Task: estimate the r²SCAN result for Zr diffusing by the vacancy mechanism in rhodium aluminide (#221) (on Rh's site, paired with a vacancy of Rh).
Answer: Bader charge of Zr in the lowest-energy configuration 1.14 e, μ(Zr) in the lowest-energy state 0 μ_B, ΔV_rel (ground state) 7.7 Å3, shortest Zr–Al interatomic distance in the most stable configuration 2.73 Å and shortest Zr–Rh interatomic distance in the most stable configuration 2.92 Å

Q: What does ωB97M-V with measured sublimation enthalpies give for the reaction Mo(N(CH3)2)4(g) + 4 BH3(g) → Mo(s) + 4 BH2N(CH3)2(g) + 2 H2(g) (remark: this method missed its lab check)?
A: The 298 K reaction enthalpy is -8.94 eV.

Task: estimate the rev-vdW-DF2//r²SCAN+rVV10 result for the reaction O-H* + O-ZnMe* → (O)2Zn* + CH4 (later ligand exchange; following O-H* + ZnMe2 → O-ZnMe* + CH4; the grafted Zn is bonded to one O and one OH of the surface) on hydroxylated wurtzite ZnO(0001), with 5.6 bridging OH per nm² (1.08 nm² cell) (remark: not checked against measurements; may be largely strain; the polar slab has an unscreened field).
Answer: energy of reaction including desorption of the gaseous product 0.91 eV, surface reaction energy before desorption of the gaseous product 0.81 eV and ΔE for desorption of the volatile product 0.10 eV

Q: What does optB88-vdW//rev-vdW-DF2 give for the reaction Ta((CH3)3CN)* → Ta* + (CH3)3CN* on Al-terminated Al3Ta(110) precovered with 17.2 Al per nm² (1.4 nm² cell) (remark: the same calculation in rev-vdW-DF2 missed its lab check on clean surfaces' barriers; the barrier may be far too high, as the path may not begin at the reactant's lowest pose; the surface itself rearranges; a lower path, on which other bonds change too, may exist; the clean surface was searched harder than the layer; only an estimate, as no saddle converged)?
A: The ETS(covered) − ETS(clean), both relative to the gas phase is 0.77 eV.

Task: estimate the HSE06 ΔSCF on r²SCAN+rVV10 geometries result for a C atom (bonded to 3 H and O; one of 3 alike) of intact adsorbed Si(nPr)(OMe)3 on hydroxylated m-HfO2(-111) with terminal and bridging OH coverages of 2.3 and 2.3 nm⁻² (coverage 0.76 per nm²) (remark: not checked against measurements).
Answer: core-level C 1s binding-energy shift (relative to C bonded to 3 H and O in gaseous Si(nPr)(OMe)3, a mean over 3 such atoms) -0.87 eV

Q: What does r²SCAN give for an O atom (bonded to 2 In and 2 Zn; 2.80 Å from the defect) at an O vacancy holding two H (charge +2; as one H on metal and a hydroxyl; the missing O was bonded to 2 In and 2 Zn; nearest metals Zn at 1.9 Å, Zn at 1.9 Å, In at 2.6 Å, In at 2.9 Å and Zn at 3.3 Å) in a-InZnO (In:Zn = 1:5) (remark: not checked against measurements; a learned potential made the glass; without the cell's charged background, about 0.2 eV higher per unit of positive charge; with the core hole its sign may differ)?
A: The initial-state chemical shift of the O 1s binding energy from its mean in the defect-free film is 0.34 eV and the change in the atom's initial-state O 1s binding energy on introducing the defect is 0.38 eV.

Q: What does optB86b-vdW on r²SCAN geometries give for Cu diffusing by the vacancy mechanism in niobium disilicide (#180) (on Si's site, paired with a vacancy of Si) (remark: the same calculation in r2SCAN missed its lab check)?
A: The activation energy of diffusion at a fixed vacancy concentration is 0.87 eV.

Task: estimate the B3LYP-D4/C-PCM with no outer waters result for [Mn(C2HO4)(H2O)4]⁺(aq) (octahedral, sextet, ligand bound by 2 carboxyl O, protonated at carboxyl O; ligand, in any protonation state: oxalate).
Answer: highest harmonic frequency 3832 cm^-1

Q: What does r²SCAN with semicore states give for an O atom (bonded to 3 In and 1 Ga at 1.91 to 2.63 Å) in a-InGaO (In:Ga = 2:1) (defect-free, quenched sample 8) (remark: such values missed their lab check; a learned potential made the glass)?
A: The ¹⁷O NMR quadrupolar coupling parameter C_Q is 3.58 MHz.

Task: estimate the HSE06 result for C on B's site next to interstitial H in h-BN (P63/mmc) (at the measured lattice, charge +1, spin 1/2, about C3v symmetry, nucleus: B with 3 N at 1.44 to 1.46 Å, 4.59 Å from the atom with the most spin, mean of 3 alike) (remark: this charge is never the stable one; in a test radical the isotropic part was over 25% off the all-electron value).
Answer: principal ¹¹B hyperfine coupling constant of smallest magnitude -0.77 MHz, boron-11 HFC principal value (second largest in magnitude) -1.83 MHz, largest-magnitude principal value of the ¹¹B hyperfine tensor -1.90 MHz and core spin-polarisation contribution to the ¹¹B Fermi contact term 0.18 MHz

Task: estimate the r²SCAN result for the complex formed by an In-on-Ga substitution and a B-on-Ga substitution in wurtzite gallium mononitride (#186) (charge 0, C1 symmetry, local vibrational mode: the 3rd highest of 7 found about its light atoms) (remark: the defect has a further local mode, which wasn't calculated; may lie within the host's longitudinal optical band).
Answer: KE(defect B)/KE(mode) 0.29, fractional contribution to the kinetic energy of the mode from one nitrogen atom located 1.62 Å from the defect boron 0.14, fractional contribution to the kinetic energy of the mode from one nitrogen atom located 1.64 Å from the defect boron 0.12, fractional contribution to the kinetic energy of the mode from one nitrogen atom located 1.68 Å from the defect boron 0.10, fraction of the mode's kinetic energy on a nearby N atom 0.09 and angle between the c axis and the displacement of the defect B atom 17 deg

Task: estimate the PBEsol on HSE06 geometries result for Nb on Sn's site next to Zn on Sn's site in rutile SnO2 (P42/mnm) (charge +1, spin 1, about C1 symmetry, nucleus: Nb with 6 O at 1.83 to 2.10 Å, part of the defect, 4.89 Å from the atom with the most spin) (remark: not a gapped ground state in this method).
Answer: N↑ − N↓ in the atom's Voronoi cell -0.003 electrons